Calculated properties

Ca2ScWO6 in P21/c / r2SCAN+U / rms displacement at 298 K (W, a): 0.053 Å / rms displacement at 298 K (W, b): 0.053 Å / rms displacement at 298 K (W, c): 0.052 Å / rms displacement at 298 K (O, a): 0.081 Å / rms displacement at 298 K (O, b): 0.083 Å / rms displacement at 298 K (O, c): 0.083 Å
orthorhombic MnAl6 / DFT (r2SCAN) / rms displacement at 298 K (Mn, a): 0.063 Å / rms displacement at 298 K (Mn, b): 0.060 Å / rms displacement at 298 K (Mn, c): 0.063 Å / rms displacement at 298 K (Al, a): 0.081 Å / rms displacement at 298 K (Al, b): 0.098 Å / rms displacement at 298 K (Al, c): 0.101 Å
CuFe2(AsO4)2(OH)2 in P-1 / r2SCAN+U / rms displacement at 298 K (O, a): 0.099 Å / rms displacement at 298 K (O, b): 0.095 Å / rms displacement at 298 K (O, c): 0.097 Å
Ba4O3F2 in C2/m / DFT (r2SCAN) / rms displacement at 298 K (F, a): 0.132 Å / rms displacement at 298 K (F, b): 0.136 Å / rms displacement at 298 K (F, c): 0.122 Å
CoGeTe3 in R-3 / r2SCAN+rVV10 / rms displacement at 298 K (Co, c): 0.131 Å / rms displacement at 298 K (Co, perpendicular to c): 0.078 Å / rms displacement at 298 K (Ge, c): 0.176 Å / rms displacement at 298 K (Ge, perpendicular to c): 0.088 Å / rms displacement at 298 K (Te, c): 0.130 Å / rms displacement at 298 K (Te, perpendicular to c): 0.091 Å
FeO in C2/c / r2SCAN+U / rms displacement at 298 K (Fe, a): 0.075 Å / rms displacement at 298 K (Fe, b): 0.072 Å / rms displacement at 298 K (Fe, c): 0.078 Å / rms displacement at 298 K (O, a): 0.082 Å / rms displacement at 298 K (O, b): 0.077 Å / rms displacement at 298 K (O, c): 0.082 Å
Pt2CdZn in P4/mmm / DFT (r2SCAN) / rms displacement at 298 K (Pt, c): 0.078 Å / rms displacement at 298 K (Pt, perpendicular to c): 0.075 Å / rms displacement at 298 K (Cd, c): 0.081 Å / rms displacement at 298 K (Cd, perpendicular to c): 0.078 Å / rms displacement at 298 K (Zn, c): 0.081 Å / rms displacement at 298 K (Zn, perpendicular to c): 0.080 Å
LiZnAsO4·H2O in Pna21 / DFT (r2SCAN) / rms displacement at 298 K (O, a): 0.140 Å / rms displacement at 298 K (O, b): 0.136 Å / rms displacement at 298 K (O, c): 0.148 Å